Simulation summary

When hydrogen in an interstitial position (H(i)) in tetragonal barium titanium oxide is calculated with DD-RSH-CAM (remark: the perfect host is probably unstable at 0 K; a lower state may be missing; this method missed its lab check on levels), the 300 K emission peak width (FWHM) for capture of a VBM hole by the 0 charge state is 0.68 eV. When C on Se's site in zinc-blende ZnSe (F-43m) is calculated with HSE06, the 300 K emission peak width (FWHM) for capture of a VBM hole by the -2 charge state is 0.35 eV.